compound	case	theory	remark	result
wet-etch step in which HF in water breaks the Si-O bond of the SiO2 cluster model Si(OH)F2-OSiH3	plus 4 explicit H2O, etchant conc. 1 M, proceeding associatively	ωB97M-V/C-PCM//B3LYP-D4	this method missed its lab check	effective activation Gibbs energy at 25 °C (maximum rise above the lowest preceding minimum, reactants included) 48.7 kJ/mol; log10 of the Eyring rate constant per bond (s⁻¹) at 25 °C and 1 M etchant 4.3
NH2O⁻-induced rupture of the Si–H bond of Si(OH)3-H in aqueous media	with 3 extra explicit water molecules and 1 M etchant, via an associative route other than the lowest route identified	LC-ωPBE-D3(BJ)/SMD//B3LYP-D4	this method missed its lab check	effective activation Gibbs energy at 25 °C (maximum rise above the lowest preceding minimum, reactants included) 73.5 kJ/mol
aqueous cleavage of the Ge-O bond of Ge(GeH3)3-OH (a cluster model of germanium) by water	pure water, 3 explicit water molecules added, via the associative pathway	ωB97M-V/C-PCM//B3LYP-D4	this method missed its lab check	effective activation Gibbs energy at 25 °C (maximum rise above the lowest preceding minimum, reactants included) 113.4 kJ/mol; log10 k (Eyring, per bond, k in s⁻¹, 25 °C, pure water) -7.1
Si-H bond oxidation of SiF3-H by H2O2/HCl in water	3 extra waters included explicitly, relative to the preassociated etchant at 1 M, multistep oxidation path	DLPNO-CCSD(T)/CBS//B3LYP-D4 plus ωB97M-V/SMD solvation	this method missed its lab check	effective activation Gibbs energy at 25 °C (maximum rise above the lowest preceding minimum, reactants included) 93.2 kJ/mol; log10(k_Eyring/s⁻¹) per bond at 25 °C with 1 mol/L pre-associated etchant -3.5
the aqueous cleavage of the Si-N bond of Si(NH2)(OH)2-N(SiH3)2 (a cluster model of silicon nitride) by two HF	3 further explicit waters, etchant at 1 mol/L, its parts already together, associative path	LC-ωPBE-D3(BJ)/SMD//B3LYP-D4	this method missed its lab check; probably overstates the barrier, as another protonated group would leave first; ωB97M-V's Si-N barriers are far below those from measured etch rates	effective activation Gibbs energy at 25 °C (maximum rise above the lowest preceding minimum, reactants included) 34.6 kJ/mol; log10(k_Eyring/s⁻¹) per bond at 25 °C with 1 mol/L pre-associated etchant 6.7
bond-breaking attack by aqueous HF, with HCl present, on the Si–O bond of the low-k SiOCH model cluster Si(CH3)2(OH)–OSi(OH)3	with 3 extra waters treated explicitly, 1 mol L⁻¹ preassembled etchant, via an associative path other than the lowest path identified	ωB97M-V/C-PCM//B3LYP-D4	this method missed its lab check	effective activation Gibbs energy at 25 °C (maximum rise above the lowest preceding minimum, reactants included) 68.3 kJ/mol
HCl-driven scission of the Ge–O bond of Ge(GeH3)2(OH)–OGeH3, a cluster model of native germanium oxide, in aqueous solution	microsolvated by 3 additional H2O, c(preassociated etchant) = 1 mol/L, associative path	PBE0-D3(BJ)/SMD//B3LYP-D4	this method missed its lab check	effective activation Gibbs energy at 25 °C (maximum rise above the lowest preceding minimum, reactants included) 19.9 kJ/mol; log10(k_Eyring/s⁻¹) per bond at 25 °C with 1 mol/L pre-associated etchant 9.3
Si–O bond-breaking reaction of HF with the aluminum silicate cluster SiF3-OAl(OH)2(H2O) in water	plus 3 explicit H2O, etchant conc. 1 M, proceeding associatively	LC-ωPBE-D3(BJ)/SMD//B3LYP-D4	this method missed its lab check; the metal has fewer neighbors than in many solids, so may react far more easily than its film; the metal may hold too few waters; forms with a further bridge, which can be much lower, were left out	effective activation Gibbs energy at 25 °C (maximum rise above the lowest preceding minimum, reactants included) 43.8 kJ/mol; log10 of the Eyring rate constant per bond (s⁻¹) at 25 °C and 1 M etchant 5.1
Ge-Ge bond cleavage by F⁻ in the germanium cluster model Ge(GeH3)(OH)2-GeH3 in water	plus 6 explicit H2O, etchant conc. 1 M, proceeding associatively	LC-ωPBE-D3(BJ)/SMD//B3LYP-D4	this method missed its lab check; ωB97M-V's barriers for Ge and SiGe are far above those from measured etch rates	effective activation Gibbs energy at 25 °C (maximum rise above the lowest preceding minimum, reactants included) 123.1 kJ/mol; log10 of the Eyring rate constant per bond (s⁻¹) at 25 °C and 1 M etchant -8.8
breaking of the Si-O bond in a cluster model of SiO2, Si(OH)3-OSi(OH)3, by H3PO4 with H3O⁺ participation in the aqueous phase	microsolvated by 3 additional H2O, c(preassociated etchant) = 1 mol/L, associative path	ωB97M-V/SMD//B3LYP-D4	this method missed its lab check	effective activation Gibbs energy at 25 °C (maximum rise above the lowest preceding minimum, reactants included) 73.3 kJ/mol; log10(k_Eyring/s⁻¹) per bond at 25 °C with 1 mol/L pre-associated etchant -0.1
wet-etch step in which H3PO4 in water breaks the Si-O bond of the SiO2 cluster model Si(OH)3-OSi(OH)3	with 4 extra explicit water molecules and 1 M etchant, via an associative route other than the lowest route identified	ωB97M-V/C-PCM//B3LYP-D4	this method missed its lab check	effective activation Gibbs energy at 25 °C (maximum rise above the lowest preceding minimum, reactants included) 76.9 kJ/mol
the aqueous cleavage of the Ge-Ge bond of Ge(OH)2F-GeH3 (a cluster model of germanium) by HF	3 further explicit waters, etchant at 1 mol/L, an alternative to the lowest path found, associative path	PBE0-D3(BJ)/SMD//B3LYP-D4	this method missed its lab check; the vibrations don't confirm a saddle; ωB97M-V's barriers for Ge and SiGe are far above those from measured etch rates	effective activation Gibbs energy at 25 °C (maximum rise above the lowest preceding minimum, reactants included) 171.0 kJ/mol
the aqueous cleavage of the Si-N bond of SiF3-N(CH3)SiH3 (a cluster model of SiCN) by acid hydrolysis with H3O⁺	3 further explicit waters, etchant at 1 mol/L, associative path	ωB97M-V/SMD//B3LYP-D4	this method missed its lab check; ωB97M-V's Si-N barriers are far below those from measured etch rates	effective activation Gibbs energy at 25 °C (maximum rise above the lowest preceding minimum, reactants included) 62.1 kJ/mol; log10 of the Eyring rate constant per bond (s⁻¹) at 25 °C and 1 M etchant 1.9; dilute-limit log k at 25 °C (k = second-order Eyring rate constant per bond in M⁻¹ s⁻¹) 1.9
aqueous-phase oxidation of SiH2(GeH3)-GeH3 (a cluster representing SiGe) at the Si-Ge bond by the HO2⁻ ion	1 explicit waters beyond the reactants, c(etchant) = 1 mol/L, multistep oxidation	r²SCAN-D4/SMD//B3LYP-D4	this method missed its lab check; with so few waters the barrier may be far off; ωB97M-V's barriers for Ge and SiGe are far above those from measured etch rates	effective activation Gibbs energy at 25 °C (maximum rise above the lowest preceding minimum, reactants included) 30.4 kJ/mol; log10 of the Eyring rate constant per bond (s⁻¹) at 25 °C and 1 M etchant 7.5
the aqueous cleavage of the Si-N bond of Si(OSi(OH)3)(OH)2-NHSiH3 (a cluster model of nitride with silica on it) by H2PO4⁻	3 further explicit waters, etchant at 1 mol/L, associative path	ωB97M-V/SMD//B3LYP-D4	this method missed its lab check; ωB97M-V's Si-N barriers are far below those from measured etch rates	effective activation Gibbs energy at 25 °C (maximum rise above the lowest preceding minimum, reactants included) 46.6 kJ/mol; log10 of the Eyring rate constant per bond (s⁻¹) at 25 °C and 1 M etchant 4.6; dilute-limit log k at 25 °C (k = second-order Eyring rate constant per bond in M⁻¹ s⁻¹) 6.1
hydrolytic cleavage of the Si-O linkage of Si(C6H5)(OH)2-OSiH3 in neutral water (cluster model, low-k film or silane monolayer)	associative reaction in pure water with 3 more waters included explicitly, alternative to the lowest route found	ωB97M-V/C-PCM//B3LYP-D4	this method missed its lab check	effective activation Gibbs energy at 25 °C (maximum rise above the lowest preceding minimum, reactants included) 99.5 kJ/mol
the aqueous oxidation of the Ge-Ge bond of Ge(OH)F2-GeH3 (a cluster model of germanium) by H2O2	3 further explicit waters, etchant at 1 mol/L, an alternative to the lowest path found, multistep oxidation	r²SCAN-D4/SMD//B3LYP-D4	this method missed its lab check; ωB97M-V's barriers for Ge and SiGe are far above those from measured etch rates	effective activation Gibbs energy at 25 °C (maximum rise above the lowest preceding minimum, reactants included) 59.1 kJ/mol
breaking of the In-O bond in a cluster model of In2O3, In(OH)F(H2O)-OIn(OH)2(H2O), by HF with H3O⁺ participation in the aqueous phase	3 additional explicit water molecules, 1 M preassociated etchant, incoming ligand binds to the metal first	PBE0-D3(BJ)/SMD//B3LYP-D4	this method missed its lab check; a structure keeps a stray imaginary mode; the metal has fewer neighbors than in many solids, so may react far more easily than its film; the metal may hold too few waters; ωB97M-V's barriers on metals are below measured ones; forms with a further bridge, which can be much lower, were left out	effective activation Gibbs energy at 25 °C (maximum rise above the lowest preceding minimum, reactants included) 53.9 kJ/mol; log10(k_Eyring/s⁻¹) per bond at 25 °C with 1 mol/L pre-associated etchant 3.3
Si–O bond cleavage in SiH2(GeH3)-OH (a cluster model of SiGe) by HF2⁻ in aqueous solution	plus 3 explicit H2O, etchant conc. 1 M, proceeding associatively	r²SCAN-D4/SMD//B3LYP-D4	this method missed its lab check; rough, as its top isn't a saddle	effective activation Gibbs energy at 25 °C (maximum rise above the lowest preceding minimum, reactants included) 47.3 kJ/mol; log10 of the Eyring rate constant per bond (s⁻¹) at 25 °C and 1 M etchant 4.5
the aqueous cleavage of the Si-Si bond of SiH2(SiH3)-SiH3 (a cluster model of silicon) by HF	4 further explicit waters, etchant at 1 mol/L, direct path with no adduct	ωB97M-V/SMD//B3LYP-D4	this method missed its lab check	effective activation Gibbs energy at 25 °C (maximum rise above the lowest preceding minimum, reactants included) 107.2 kJ/mol; log10 of the Eyring rate constant per bond (s⁻¹) at 25 °C and 1 M etchant -6.0; dilute-limit log k at 25 °C (k = second-order Eyring rate constant per bond in M⁻¹ s⁻¹) -6.0
the aqueous oxidation of the Si-Sb bond of Si(OH)3-SbH2 (a cluster model of antimony-doped silicon) by HO2⁻	3 further explicit waters, etchant at 1 mol/L, multistep oxidation	ωB97M-V/SMD//B3LYP-D4	this method missed its lab check	effective activation Gibbs energy at 25 °C (maximum rise above the lowest preceding minimum, reactants included) 36.2 kJ/mol; log10 of the Eyring rate constant per bond (s⁻¹) at 25 °C and 1 M etchant 6.4; dilute-limit log k at 25 °C (k = second-order Eyring rate constant per bond in M⁻¹ s⁻¹) 9.1
wet-etch step in which H3PO4 in water breaks the Ge-O bond of the GeO2 cluster model Ge(OH)3-OGe(OH)3	with 2 extra explicit water molecules and 1 M etchant, via an associative route other than the lowest route identified	ωB97M-V/SMD//B3LYP-D4	this method missed its lab check	effective activation Gibbs energy at 25 °C (maximum rise above the lowest preceding minimum, reactants included) 38.9 kJ/mol
the aqueous cleavage of the Ge-O bond of Ge(OH)2F-OSiH3 (a cluster model of SiGe's oxide) by OH⁻	3 further explicit waters, etchant at 1 mol/L, an alternative to the lowest path found, associative path	ωB97M-V/SMD//B3LYP-D4	this method missed its lab check	effective activation Gibbs energy at 25 °C (maximum rise above the lowest preceding minimum, reactants included) 52.3 kJ/mol
reaction in which aqueous acid, as H3O⁺, hydrolyzes the Ta–N bond of a TaO(OH)2-NHTaO(OH)2 cluster mimicking an oxidized tantalum nitride surface	1 M etchant, +3 explicit H2O, hydrolytic cleavage	LC-ωPBE-D3(BJ)/SMD//B3LYP-D4	this method missed its lab check; the metal has fewer neighbors than in many solids, so may react far more easily than its film; the metal may hold too few waters; ωB97M-V's barriers on metals are below measured ones; forms with a further bridge, which can be much lower, were left out	effective activation Gibbs energy at 25 °C (maximum rise above the lowest preceding minimum, reactants included) 55.3 kJ/mol; log10 of the Eyring rate constant per bond (s⁻¹) at 25 °C and 1 M etchant 3.1